Calculated properties

DD-PBE0 on HSE06 geometries predicts that Cl on N's site in wurtzite AlN (P63mc) (charge -1, spin 1/2, about Cs symmetry, nucleus: Al with 4 N at 1.83 to 1.90 Å, 5.22 Å from the atom with the most spin, mean of 4 alike) (remark: the isotropic part lacks core polarization) has an isotropic ²⁷Al hyperfine coupling a of 18.5 MHz and an axial ²⁷Al hyperfine coupling b (A∥ = a + 2b) of 0.92 MHz.
r²SCAN on HSE06 geometries predicts that As on Al's site in α-Al2O3 (R-3c) (charge -1, spin 1/2, about C3 symmetry, nucleus: Al with 6 O at 1.87 to 1.98 Å, 3.19 Å from the atom with the most spin) (remark: the isotropic part lacks core polarization) has an isotropic ²⁷Al hyperfine coupling a of -7.08 MHz and an axial ²⁷Al hyperfine coupling b (A∥ = a + 2b) of 0.89 MHz.